Simulation summary

amorphous In-Zn oxide (In:Zn = 5:1), O atom (bonded to 3 In and 1 Zn; 3.60 Å from the defect) at an O vacancy (charge 0; the missing O was bonded to 1 In and 2 Zn; nearest metals Zn at 1.6 Å, Zn at 1.6 Å, In at 1.8 Å, In at 3.1 Å and In at 3.6 Å)
functional: r²SCAN
remark: such values missed their lab check; a learned potential made the glass
C_Q (e²qQ/h) of ¹⁷O: 2.40 MHz
electric field gradient asymmetry parameter: 0.41

the reaction CH3CH2OH* → CH2CH2OH* + H* on Mo(110) precovered with 2.3 (Cp) per nm², 1.75 nm² cell
functional: optB88-vdW//rev-vdW-DF2
remark: the same calculation in rev-vdW-DF2 missed its lab check on clean surfaces' barriers
activation energy from the adsorbed reactant: 0.90 eV
reverse activation energy relative to the separately adsorbed products: 1.13 eV